Simulation summary

compound & space group & case & method & result \\
\hline
Ni9Ge2Sb & P4/mmm & 121Sb Mössbauer spectrum & r²SCAN & isomeric shift of Sb referred to InSb 2.87 mm/s; Mössbauer quadrupole coupling of antimony -1.42 mm/s; electric field gradient V$_{zz}$ at Sb 3.25 ×10²¹ V/m²; quadrupole asymmetry parameter for antimony 0.00 \\
tetragonal BaPd$_2$Zn$_2$ & I4/mmm, tetragonal & - & r²SCAN & E$_f$ -0.53 eV atom⁻¹ \\
orthorhombic B2 Dy1 Ir2 & Fddd & - & r²SCAN & reflectivity for light of wavelength 450 nm 42 %; reflectivity for light of wavelength 550 nm 37 %; reflectivity for light of wavelength 633 nm 34 %; reflectivity for light of wavelength 650 nm 34 % \\
hexagonal Ce$_3$Au$_2$Sb$_3$ & P6$_3$/mmc, hexagonal & - & HSE & computed bandgap energy 0.00 eV \\
hexagonal BaAg$_3$Ga$_2$ & P6/mmm, hexagonal & - & r²SCAN & absorption cross section per particle volume (C$_{abs}$/V) for a small sphere immersed in water, 400 to 700 nm 25 μm²/μm³; absorption cross section per particle volume (C$_{abs}$/V) for a small sphere immersed in water, 700 to 1350 nm 4.3 μm²/μm³ \\
trigonal Fr$_2$PbF$_6$ & P$\bar{3}$m1, trigonal & - & r2SCAN shifted to the HSE06 gap+SOC & n(E ⊥ c) at 589 nm 1.61; refractive index at 589 nm for light polarized along c 1.60 \\
hexagonal Sc$_2$Co$_3$Pd & P6$_3$/mmc, hexagonal & - & r²SCAN & mean atomic volume 14.7 Å3/atom \\
orthorhombic La$_2$SbS$_5$ & Pbam, orthorhombic & - & r²SCAN & absorption cross section per particle volume (C$_{abs}$/V) for a small sphere immersed in water, 400 to 700 nm 7.4 μm²/μm³; absorption cross section per particle volume (C$_{abs}$/V) for a small sphere immersed in water, 700 to 1350 nm 2.3 μm²/μm³ \\